DFT results

| Compound | Symmetry | Theory | Result |
|---|---|---|---|
| La2Ag2In3 | Cmcm | r2SCAN meta-GGA | mean atomic volume 27 Å³/atom |
| Ag3Pd3GaO8 | C2/m | r2SCAN meta-GGA | net spin moment 0.0 μ_B/atom |
| Nb12SnSb3 | Pmmm | r2SCAN meta-GGA | ħω_p (intraband, unscreened) 2.39 eV; lowest unscreened intraband plasma energy over electric-field directions 2.25 eV; lowest plasmon frequency 20.01 eV; opaque-surface solar absorptance α_sol 40 %; visible transmittance T_vis at a film thickness of 10 nm 16 %; spectral width of the hyperbolic regime 0.00 eV |
| Ag2InSnS4 | Pmn2_1 | r²SCAN+rVV10 | electric field gradient Vzz at Ag 2.62 ×10²¹ V/m²; Ag quadrupolar asymmetry parameter ηQ 0.33; electric field gradient Vzz at In 1.92 ×10²¹ V/m²; In quadrupolar asymmetry parameter ηQ 0.09; magnitude of the In quadrupole coupling constant 35.7 MHz; In NQR frequency ν_NQR (highest line) 5.95 MHz |
| TaCoAl5 | P4/mmm | r2SCAN meta-GGA | nearest-neighbour Co–Al distance 2.40 Å; distance between nearest aluminum atoms 2.60 Å; nearest-neighbour Ta–Al distance 2.81 Å |
| CoIn2TeO8 | Cmmm | r²SCAN+U | Te 5s electron count per atom (filled states) 0.7; Te 5s-band center vs. EF (occupied states) -9.54 eV; Te 5p electron count per atom (filled states) 1.2; Te 5p-band center vs. EF (occupied states) -5.42 eV; O 2p electron count per atom (filled states) 4.9; O 2p-band center vs. EF (occupied states) -2.50 eV |
| Ag4ZnGa2 | Immm | r2SCAN meta-GGA | free-carrier plasma frequency 6.93 eV; Fermi velocity vF (rms) 10.9 ×10⁵ m/s; interconnect figure of merit ρλ 11.8 ×10⁻¹⁶ Ω m²; minimum plasma frequency 6.62 eV; maximum plasma energy ħω_p 7.31 eV; product of resistivity and electron mean free path along the most favourable axis 11.0 ×10⁻¹⁶ Ω m² |
| Mn2Co4Ga2C | I4/mmm | r2SCAN meta-GGA | 3d-projected local density of states at the Fermi level per eV per manganese atom 0.26; 3d-projected local density of states at the Fermi level per eV per cobalt atom 0.17; 4s-projected local density of states at the Fermi level per eV per gallium atom 0.025; 4p-projected local density of states at the Fermi level per eV per gallium atom 0.14; 2p-projected local density of states at the Fermi level per eV per carbon atom 0.13 |
| MgAg3Zn2 | P4/mmm | r2SCAN meta-GGA | L* (CIELAB colour) 82; color coordinate a* 12; colour coordinate b* -1; chroma (C*ab) 12 |
| RbTlGa2I4 | P2/m | r²SCAN+rVV10 | Rb 4p electron count per atom (filled states) 6.0; occupied Rb 4p band center relative to the valence band maximum -10.65 eV; Tl 6s electron count per atom (filled states) 2.0; occupied Tl 6s band center relative to the valence band maximum -4.60 eV; Tl 6p electron count per atom (filled states) 1.0; Ga 4s electron count per atom (filled states) 2.0 |
| La2NCl2F | Ibam | r2SCAN meta-GGA | electric field gradient Vzz at F -0.97 ×10²¹ V/m²; F quadrupolar asymmetry parameter ηQ 0.38 |
| Ta5Al3B | P63/mcm | r2SCAN meta-GGA | ε2 at 3 eV excluding the intraband (Drude) term 15; ε2 at 5 eV excluding the intraband (Drude) term 8.9 |
| Ca2Ag2Sn | P4/mbm | r2SCAN meta-GGA | real part of the relative permittivity at 633 nm -6.3; optical dielectric constant (imaginary part, 633 nm) 15 |
| CoNi | I41/amd | r2SCAN meta-GGA | product of resistivity and electron mean free path along the least favourable axis 6.86 ×10⁻¹⁶ Ω m²; transport spin polarisation 49 % |
| Ni8Ga2Sb | C2/m | r2SCAN meta-GGA | g(EF) 0.81 per eV per atom |
| C2H8Cl2CuN4 | C2/c | r²SCAN+rVV10 | average Bader volume per Cu atom 11.3 Å³; average Bader volume per C atom 9.3 Å³; average Bader volume per N atom 12.7 Å³; average Bader volume per H atom 5.5 Å³; average Bader volume per Cl atom 30.4 Å³ |
| BaZn2Ge2 | P4/nmm | r2SCAN meta-GGA | average interband ε₂ between 800 and 2500 nm 15 |
| Y3Ir2Au | P4/mmm | r2SCAN meta-GGA | ħω_p (intraband, unscreened) 4.98 eV; lowest unscreened intraband plasma energy over electric-field directions 4.86 eV; lowest plasmon frequency 12.07 eV; Q_LSP (−ε′/ε″) at 633 nm 0.68; opaque-surface solar absorptance α_sol 38 %; visible transmittance T_vis at a film thickness of 10 nm 47 % |
| Ba3SnN | P6_3/mmc | r²SCAN+rVV10 | elastic constant C11 44.9 GPa; elastic constant C12 19.0 GPa; elastic constant C13 8.2 GPa; elastic constant C33 71.0 GPa; elastic constant C44 3.5 GPa |
| ZrNiPt2 | I4/mmm | r2SCAN meta-GGA | average Bader volume per Zr atom 11.7 Å³; average Bader volume per Ni atom 12.2 Å³; average Bader volume per Pt atom 18.7 Å³ |
| Mg2ZnNpO6 | R3 | r²SCAN+U | Zn 3d electron count per atom (filled states) 9.9; occupied Zn 3d band center relative to the valence band maximum -4.34 eV; Np 6d electron count per atom (filled states) 1.7; occupied Np 6d band center relative to the valence band maximum -3.67 eV; Np 5f electron count per atom (filled states) 3.6; occupied Np 5f band center relative to the valence band maximum -1.42 eV |
| Ba2Pt6ZnSi | R-3m | r2SCAN meta-GGA | volume-normalized absorption cross section of a small nanosphere in water (400–700 nm) 14 μm²/μm³; volume-normalized absorption cross section of a small nanosphere in water (700–1350 nm) 5.3 μm²/μm³ |
| Hf3RhPd2Al3 | P-62m | r2SCAN meta-GGA | modulus of elasticity in shear 37.2 GPa; E 103 GPa; Poisson's coefficient ν 0.39; density ρ 10 g/cc; incompressibility K 157 GPa; universal anisotropy 2.8 |
| C18H14N4S3 | C2/c | r²SCAN+rVV10 | mh* (∥ c) 0.98 m_e; m*h,b 32 m_e; hole effective mass perpendicular to the bc plane 35 m_e |
| MgTa2(P2O7)3 | P2_1/c | r2SCAN meta-GGA | electron effective mass m* 6.80 m_e |
| RbHg2ScF8 | P-1 | r²SCAN shifted to the HSE06 gap | refractive index n at 28° from [100] (λ = 589 nm) 1.54; refractive index at 589 nm in a direction 36° from the b axis 1.58; RI at 589 nm (37° from the c axis) 1.63 |
| Y2ScSi2 | P4/mbm | r2SCAN meta-GGA | product of resistivity and electron mean free path along the least favourable axis 35.1 ×10⁻¹⁶ Ω m²; transport spin polarisation 19 % |
| Zr2Ni2Rh4B | I4/mmm | r2SCAN meta-GGA | magnetization 0.036 T; spin polarisation at the Fermi level -58 % |
| delta-germanium disulfide | - | r²SCAN+rVV10 | electron effective mass m* 0.77 m_e |
| nickel perrhenate (NiRe2O8) | C2/m | HSE06 hybrid DFT | largest unsigned sphere-projected magnetic moment among nickel sites 1.74 μB |
| TbOs2 | P6_3/mmc | r2SCAN meta-GGA | real part of the relative permittivity at 633 nm -2.9; optical dielectric constant (imaginary part, 633 nm) 37 |
| K2HBO2 | Cmc21 | r2SCAN meta-GGA | effective mass of electrons along the crystallographic c axis 1.6 m_e; a-axis electron effective mass 2.2 m_e; electron effective mass along the b axis 4.3 m_e |